Formula  Symmetry  Method  Formation enthalpy [eV per atom]
Ba3MgTe2S3  #44  r2SCAN+rVV10  -1.80
SrPd3O4  #223  r²SCAN  -1.31
MnFe2O5  #9  r2SCAN+U  -1.73
CsRbCd2MnTe4  Ima2  r2SCAN+rVV10  -0.86
Ni2Ga3  P-3m1  r²SCAN  -0.43
Y2Bi4O8Te  #123  r²SCAN  -2.06
Li2HgGeSe4  #111  r²SCAN  -0.74
AgBi5Te2  P-3m1  r2SCAN+rVV10  -0.09
Hf4TiSn3O16  #71  r²SCAN  -2.97
Tb2OBr3  #12  r2SCAN+rVV10  -2.61
Li2CaSn2Te4  #160  r2SCANh  -0.93
Al2V4O13  #12  r2SCAN+U  -2.57
protactinium dicarbide  #139  r²SCAN  -0.38
Li3MgZrNb3W4O24  Pmm2  r²SCAN  -2.67
YSc2Ti3B12  #191  r²SCAN  -0.95
Be5CN2  #119  HSE06  -0.72